DFT results

We ran r2SCAN on Si substituting for Ti at the coincidence interface of C54 TiSi2(001) with N-terminated TiN(111) (one antisite atom per 1.38 nm², matched at 7:19 surface cells, rotated by 4.2°, TiN strained by -3.1% and -3.6%, with a the shortest axis and c the longest) (remark: not checked against measurements; an idealized interface, with no sites tried inside the TiN; may depend strongly on the coverage; the fracture surfaces are metastable; the host has moments that may be an artifact; the conductor would break within itself first) and found that its antisite free-surface segregation energy, TiSi$_2$ fracture surface vs bulk TiSi$_2$ substitutional site (negative if favourable) is -4.07 eV.